At the ωB97X-D3(BJ) level, the transition state of the gas-phase ligand exchange Ir(cod)Cp + AlH3 → IrH(cod) + AlH2Cp (singlet path, step 1 of 2; cod: 1,5-cyclooctadiene) shows an imag. freq. (abs. value) of 327 1/cm, a r(Ir–Al) for the extra bond linking the two reactants of 3.00 Å, a bond order (Mayer) of the additional Ir···Al bonding interaction between the reactants of 0.18 and a sum of Hirshfeld atomic charges Σq over the fragment from reactant 1 of 0.24 e.
According to DD-PBE0, an intact H2 molecule in the interstitial space of amorphous In–Ga–Zn oxide (In/Ga/Zn = 4/2/3) (void-adjacent site average) (remark: a learned potential made the glass; not checked against measurements) has a barrier height of the easiest single hop of H2 to a new site, charge state 0 of 1.32 eV.
At the ωB97X-D3(BJ) level, the metathesis reaction NbCl5 + In(CH3)3 → Nb(CH3)Cl4 + In(CH3)2Cl in the gas phase shows a change in entropy from reactants to products at 298 K and 1 bar of 5.0 J/(mol K) and a ZPE correction to ΔH_rxn of 3.2 kJ/mol.
According to ωB97X-D3(BJ), the oxidative addition reaction [Cu(acac)] + H2O → [CuH(acac)(OH)] in the gas phase (acac: acetylacetonate) has a Hirshfeld charge q_Cu in reactant 1 of 0.41 e, a length of the oxygen–hydrogen bond that reacts in the second reactant of 0.96 Å, a Mayer bond order in reactant 2 of the O–H bond involved in the reaction of 1.00 and a q(O) (Hirshfeld, second reactant) of -0.33 e.
According to harmonic transition-state theory on r²SCAN+rVV10//rev-vdW-DF2, the reaction MoO2Cl2* + Si* → MoO2Cl* + SiCl* on Si-terminated Mo3Si(110) precovered with 11.8 O per nm² (supercell area of 1.35 nm²) (remark: the same calculation in rev-vdW-DF2 missed its lab check on clean surfaces' barriers; the surface itself rearranges; the layer rearranges into a higher form than its reference, and a lower one may exist; it may split as it lands; the layer has a lower arrangement that the search missed; the barrier may be too high, as the path starts above the reactants' lowest state) has a log10 of the site-normalized forward rate constant in s⁻¹ at unit coverages, 200 °C of -29.7, a log10 of the site-normalized forward rate constant in s⁻¹ at unit coverages, 300 °C of -22.2 and a log10 of the site-normalized forward rate constant in s⁻¹ at unit coverages, 400 °C of -16.9.
At the TASK level, a Ge dangling bond (backed by three Si) with added Cl near the interface of SiO2 on relaxed Si0.75Ge0.25(001) (depth in Si0.75Ge0.25 = 0.6 Å, relative to interface 2) (remark: one site in one model; one charge is only metastable; a lower structure may be missing; the same calculation in HSE06 missed its lab check) shows a +2/0 CTL relative to the Si0.75Ge0.25 VBM of -1.29 eV.
At the r²SCAN+rVV10 level, SiH2Cl2 adsorbate on a bare β-Si3N4(10-10) slab (coverage 0.76 × 10¹⁴ cm⁻², molecular state) (remark: not checked against measurements; at best metastable, as a reacted form is lower in r2SCAN+rVV10) shows a ΔE_ads (negative means binding) of -1.03 eV.
At the HSE06 level, the (Mg_Hf–V_O) defect complex in m-HfO2 (3-fold Hf-coordinated O site, mean distance 2.08 Å, total magnetic moment 0 μB for q = +2 and 1 μB for q = +1) (remark: one charge is never the lowest (negative U)) shows a configuration-coordinate difference ΔQ between the q = +2 and q = +1 equilibrium geometries of 5.09 amu^½ Å and a largest single-atom relaxation between charge states +2 and +1 of 0.75 Å.
According to DD-r²SCAN, the (F_O–V_O) defect complex in sapphire (Al2O3) (spin-polarized, total moment 1 μB at charge state +2 and 0 μB at charge state +1) (remark: the pair isn't bound at some charges) has a (+2/+1) charge transition level above the VBM of 4.85 eV and a (+2/+1) charge transition level below the CBM of 5.30 eV.
According to HSE06, a vacancy on the Si site near the interface of SiO2 on the polar faces of 4H-polytype SiC, model 4 (in 4H-SiC, 6.4 Å from C-face SiO2/4H-SiC(000-1) interface 2, site coordinated by 4 C) (remark: one site in one model; the defect moves or rebonds away from this site; a broken-symmetry spin state) has a total spin magnetization in charge state 0 of 0.00 μB, a shortest C-C distance across the vacancy in charge state 0 of 1.56 Å and a largest Hirshfeld atomic magnetic moment, on C, in charge state 0 of -0.47 μB.
At the r²SCAN+rVV10 level, a shorted thin-film capacitor of wurtzite-structured Al0.67Sc0.33N(0001) with Ir-terminated IrAl(001) as top and bottom electrodes (8 cation planes thick, ordered alloy with zigzag chains of the rarer cation, CsCl-type IrAl strained to fit the film, abrupt single-domain model, polarized from bottom to top, with one N moved from the film's outermost layer into the electrode at the bottom interface, one per 83 Å², neutral cell, planes counted from the interface that the polarization points away from) (remark: not checked against measurements; the electrode is strained by up to 5.7%) shows a mean net Bader charge on the cations of cation layer 1 of 2.18 e, a mean net Bader charge on the cations of cation layer 2 of 2.23 e, a mean net Bader charge on the cations of cation layer 3 of 2.23 e, a mean net Bader charge on the cations of cation layer 4 of 2.23 e, a mean net Bader charge on the cations of cation layer 5 of 2.23 e and a mean net Bader charge on the cations of cation layer 6 of 2.22 e.
At the r²SCAN on HSE06 geometries level, Be on In's site in bixbyite In2O3 (Ia-3) (charge 0, spin 1/2, on the In site with 6 O at a mean 2.19 Å, about C1 symmetry, nucleus: In with 6 O at 2.13 to 2.28 Å, 4.75 Å from the atom with the most spin) (remark: a lower, rearranged state exists; the isotropic part lacks core polarization) shows an A_iso(¹¹⁵In) of -60.7 MHz and a ¹¹⁵In dipolar hyperfine coupling T (A∥ = A_iso + 2T) of 2.40 MHz.
According to r²SCAN+rVV10, Re_4 adsorbed on C54-phase TiSi2(001), clean surface (remark: the thin slab distorts; the surface is metastable, as it has a lower form; this method missed its lab check; reactions weren't searched for, so a lower one may exist) has an energy of the surface-bond-breaking configuration relative to the lowest-energy intact configuration of -2.66 eV.
According to r²SCAN molecular dynamics, the recoil ejection of O from the surface of hydroxylated anatase TiO2(001), with 4.7 terminal OH per nm² (kick along the outward normal to the O atom, which has 2 O-Ti bonds to the surface and lies 1.62 Å below the highest atom, 1.28 nm² cell at 0 K, one trajectory after a recoil of 10.4 eV) has an increase in potential energy at t = 4.92 fs of 1.48 eV, an increase in potential energy at t = 10.56 fs of 4.44 eV, an increase in potential energy at t = 16.55 fs of 6.58 eV, an increase in potential energy at t = 25.43 fs of 7.92 eV, an increase in potential energy at t = 37.43 fs of 8.75 eV and an increase in potential energy at t = 52.43 fs of 9.11 eV.
At the HSE06 level, the oxygen-vacancy–nitrogen complex near the interface of o-Hf0.5Zr0.5O2(100) grown on a-Al2O3 (distance from interface 1 into the amorphous Al2O3: 0.7 Å) (remark: one site in one model; the defect moves or rebonds away from this site) shows a total spin magnetization in charge state +1 of 0.00 μB, a nearest-neighbor distance of the N atom, to O, charge state +1 of 1.501 Å and an intrinsic atomic orbital (IAO) partial charge of N in charge state +1 of -0.60 e.
At the r²SCAN level, Ag_Si in orthorhombic RhSi (Pnma) shows a Bader charge on Ag of -0.06 e, a local magnetic moment on Ag of 0 μB, an Ω_rel of 6.9 Å³, a nearest Ag–Rh separation of 2.59 Å and a nearest Ag–Si separation of 2.62 Å.